DFT results

formula & space group & case & functional & remark & conduction-band effective mass [m₀] & experimental value \\
\hline
berndtite (tin disulfide) & P-3m1 & - & r²SCAN+D3(BJ) & - & 0.46 & - \\
CdHg$_2$ZnS$_4$ & I-42m & - & r2SCAN meta-GGA & - & 0.09 & - \\
Sc$_2$CrH$_6$ & Fm-3m & - & DFT (PBEsol) & - & 0.57 & - \\
NaCN$_4$H$_3$O & Pmma & 2D sheet, number of layers: 1 & r²SCAN+D3(BJ) & doubtful & 1.13 & - \\
tungsten trioxide & P2$_1$/m & - & r²SCAN+rVV10 & doubtful & 0.32 & WO3 (P21/c): electron mass 0.9 m_e (298 K, approximate value) \\
Mg$_2$Al$_2$S$_2$Se$_3$ & P-3m1 & - & DFT-LDA & - & 0.19 & - \\
Cs$_5$CuAs$_2$ & R-3m & - & r2SCAN meta-GGA & - & 0.44 & - \\
PbGe$_3$STe$_2$Se & Cm & - & r2SCAN meta-GGA & - & 0.22 & - \\
Ga$_4$Ta$_3$NbO$_{16}$ & C2 & - & DFT (PBEsol) & doubtful & 1.05 & - \\
monoclinic AgCuNa$_{10}$As$_{4}$ & P2/m, No. 10 & - & MN12-L & - & 0.76 & - \\
Ti$_4$N$_4$SO & Cm & - & DFT (PBEsol) & - & 1.03 & - \\
β-TeI & C2/m & - & revTPSS & - & 0.31 & - \\
Ba$_4$Ca$_5$Se$_3$Te$_6$ & C2 & - & r2SCAN meta-GGA & doubtful & 0.39 & - \\
InGaTeS & Pm & - & r²SCAN+D3(BJ) & - & 0.17 & - \\
In4Ga2Te3Se3 & Cm & - & r²SCAN+D3(BJ) & - & 0.12 & - \\
CdAt$_2$ & R-3m & 2D sheet, number of layers: 1 & HSE06+D3 & doubtful & 0.21 & - \\